First-principles data

Q: What does rev-vdW-DF2 give for layer of B adatoms on the (0001) surface of Co (surface cell area 0.85 nm²) (remark: may be far too high, as forms that rebuild the surface were set aside)?
A: The work function (9.4 per nm²) is 4.97 eV and the mean Bader charge per adsorbate (9.4 per nm²) is -0.11 e.

Q: What does rev-vdW-DF2 give for CH₃NHCH₂* → CH₃NHCH* + H* on Ru(0001) (remark: not checked against measurements)?
A: The reaction energy (each species adsorbed separately) is -0.23 eV.

Q: What does rev-vdW-DF2//r2SCAN+rVV10 give for the reaction C4H7O* + H2O → butanal + OH* at a full inhibitor layer of butanal (bound by butanal → C4H7O* + ½ H2; 4.0 per nm²) on bare W(110) (1.48 nm² cell) (remark: r2SCAN+rVV10 missed its lab check on layers' densities and losses; other bonds change too)?
A: The reaction energy (from the separated reactants to the separated products) is 0.95 eV and the desorption energy of the gaseous product is 1.20 eV.

Task: estimate the r²SCAN result for Heusler AlScNi₂ (remark: not checked against measurements).
Answer: electron-phonon coupling constant λ 0.310, transport electron-phonon coupling constant λ_tr 0.367 and logarithmic average phonon energy ω_log 15.2 meV